DFT results

Cd4 Hg3 Se8 Zn1 (space group Cm) | PET-MAD-S 1.6 (machine-learned potential) | shear modulus (Hill average): 15.59 GPa | Young's modulus (Hill average): 42.25 GPa | highest zone-centre vibration of the computed cell: 194.4 cm⁻¹ | energy of mixing from CdHgSe2 and CdZnSe2 in the Pmn21 structure: 3.370 meV/atom
ordered Ga₀.₅Al₀.₅P (space group P4̄m2), (100) surface plane, 17.5-Å-thick slab | DFT-PBEsol | ionization potential: 5.45 eV
Ga1 In1 S1 Se1, neutral Ga vacancy (V_Ga) in a sheet, supercell of 36 atoms | DFT-PBEsol (remark: doubtful) | net spin moment of the cell: 0.479 μB | largest spin moment on one atom: 0.014 μB
Br3 Cr1, nanosheet | DFT-PBE | net moment: 0.75 μB per atom